A beryllium atom occupying a silicon lattice site (Be_Si) in HfSiO4 (hafnium(IV) silicate) (space group I41/amd) was studied in DFT-HSE06 (remark: the host's gap may be too narrow), where its (0/-) CTL above the VBM equals 1.23 eV, its (0/-) CTL below the CBM equals 6.01 eV, its (-/2-) CTL above the VBM equals 1.71 eV and its (-/2-) CTL below the CBM equals 5.54 eV.
A pair made of hydrogen at an interstitial site and a tungsten atom occupying a hafnium lattice site (H_i–W_Hf) in baddeleyite-type hafnium(IV) oxide (charge +1, spin 1, about C1 symmetry, nucleus: O with 1 H at 0.98 Å, 1 W at 2.15 Å and 2 Hf at 2.20 to 2.25 Å, 2.15 Å from the atom with the most spin) was studied in DFT-HSE06, where its oxygen-17 hyperfine interaction tensor eigenvalue closest to zero equals 2.36 MHz, its intermediate-magnitude principal value of the ¹⁷O hyperfine tensor equals 3.49 MHz, its ¹⁷O principal hyperfine coupling constant (largest in magnitude) equals 5.87 MHz and its A_iso^core(¹⁷O) equals 0.06 MHz.
Within DFT-r2SCAN, an unsupported (100) film with a thickness of 2.25 nm, made of HfN (hafnium(III) nitride) (space group Fm-3m) (decomposed using atomic-sphere projections, conduction along [011] at 300 K, film of 10 atomic planes) is found to have a fraction of the ballistic conductance carried by layer 1 from the top (Hf/N) of 9.4 %, a fraction of the ballistic conductance carried by layer 2 from the top (Hf/N) of 11.2 %, a fraction of the ballistic conductance carried by layer 3 from the top (Hf/N) of 9.4 %, a fraction of the ballistic conductance carried by layer 4 from the top (Hf/N) of 10.2 % and a fraction of the ballistic conductance carried by layer 5 from the top (Hf/N) of 9.8 %.
Al on In's site next to Si on In's site in bixbyite In2O3 (space group Ia-3) (charge +1, C1 symmetry, local vibrational mode: the 7th highest of 8 found about its light atoms, mostly of atoms other than the defect's Si and Al, in a phonon gap) was studied in DFT-r2SCAN (remark: its lab check passed, but had no case like this; the structure may be metastable in r2SCAN; the defect has a further local mode, which wasn't calculated), where its harmonic wavenumber ν̃ equals 280 cm⁻¹.